SG4 run on hexagonal MgSnSeTe (P63mc) finished: hole effective mass mh* harmonically averaged over directions = 0.486 m0
DFT (PBEsol) run on monoclinic ZnCdCa2Se2S2 (Pm), 2 + 2 superlattice finished: hole effective mass mh* harmonically averaged over directions = 1.669 m0
DFT (PBEsol) run on monoclinic Y2SeSF2 (P2/c), 2 + 2 superlattice (remark: doubtful) finished: hole effective mass mh* harmonically averaged over directions = 0.961 m0
mBJ run on trigonal Sn2CaS3 (P-3m1) finished: hole effective mass mh* harmonically averaged over directions = 0.243 m0
DFT (LDA) run on monoclinic AlScAg2O4 (P2/c), 2 + 2 superlattice finished: hole effective mass mh* harmonically averaged over directions = 1.705 m0
hybrid DFT (HSE06) run on monoclinic InAlK2Sb2 (Cm), 1 + 1 superlattice finished: hole effective mass mh* harmonically averaged over directions = 0.463 m0
DFT (r2SCAN) run on monoclinic bismuth niobate (P2/c) finished: hole effective mass mh* harmonically averaged over directions = 0.891 m0
DFT (PBEsol) run on tetragonal BiCdSrH (P4/nmm) finished: hole effective mass mh* harmonically averaged over directions = 0.157 m0, optical transition energy (median) = 2.670 eV
DFT (r2SCAN) run on trigonal ZnMgS2 (P3m1), 2 + 2 superlattice finished: hole effective mass mh* harmonically averaged over directions = 0.601 m0, G_VRH = 26.03 GPa, aggregate Young's modulus Y (VRH) = 69.23 GPa, Poisson's ratio (Voigt–Reuss–Hill average) = 0.330, polycrystalline longitudinal sound velocity = 5.820 km/s, transverse sound velocity vt of the polycrystalline aggregate = 2.934 km/s
hybrid DFT (HSE06) run on rhombohedral GaAlAg2O4 (R-3m), 2 + 2 superlattice (remark: doubtful) finished: hole effective mass mh* harmonically averaged over directions = 0.794 m0
DFT (PBEsol) run on tetragonal Zn2Mg2SSe3 (P-421m), 2 + 2 superlattice finished: hole effective mass mh* harmonically averaged over directions = 0.411 m0
SOGGA run on monoclinic Cd2ScLaCs2S6 (C2/m), 1 + 1 superlattice finished: hole effective mass mh* harmonically averaged over directions = 1.003 m0, optical transition energy (median) = 5.470 eV
MS-PBEl run on LaGaTeSe (Pm), 2 + 2 superlattice finished: hole effective mass mh* harmonically averaged over directions = 0.356 m0, optical transition energy (median) = 3.415 eV
DFT (r2SCAN) run on MgZnSe2 (P-421m), 2 + 2 superlattice finished: hole effective mass mh* harmonically averaged over directions = 0.839 m0
WC run on orthorhombic AlScTe3 (Pmm2), 2 + 2 superlattice finished: hole effective mass mh* harmonically averaged over directions = 0.754 m0
DFT (LDA) run on cubic SnFeNbLi (F-43m) finished: hole effective mass mh* harmonically averaged over directions = 0.918 m0